DFT (PBEsol) predicts that Mg4Sn2SiGeN8 [P1] has a mixing enthalpy with respect to Pc Mg2SnGeN4 and Pc Mg2SnSiN4 of 1.883 meV per atom.